DFT results

Formula & System & Functional & Remark & Result \\
\hline
Sc-doped polar orthorhombic HfO$_{2}$ (Pca2₁) with Sc on 6.25% of cation sites and charge-compensating vacancies on 1.56% of O sites & (001) layer, +3% biaxial strain, one quasi-random Hf$_{30}$Sc$_{2}$O$_{63}$ structure, lowest polarization-inversion path found with no constraint on the path, 32 formula units & HSE06 on r2SCAN+rVV10 geometries & - & theoretical energy band gap (at the transition state) 5.18 eV \\
CaO:Be (rock salt, 2 Be_Ca in 16 f.u.) & single stress-free SQS cell, P$\bar{1}$ & DD-PBE0 on r2SCAN+rVV10 geometries & not checked against measurements & theoretical energy band gap 6.66 eV \\
wurtzite ZnO with Ca on 25% of the cation sites & (0001) film at +2% biaxial strain, one quasi-random Zn36Ca12O48 cell, uniform polarization reversal through the layered hexagonal structure & HSE06 on r2SCAN+rVV10 geometries & - & theoretical energy band gap (at the transition state) 3.37 eV \\
perovskite-type SrHfO$_{3}$ co-doped on the Sr sublattice with 1 La and 1 Na per 8 formula units & lowest-energy configuration found, zero stress, space group Pm & DD-PBE0 on r2SCAN+rVV10 geometries & not checked against measurements & theoretical energy band gap 6.45 eV \\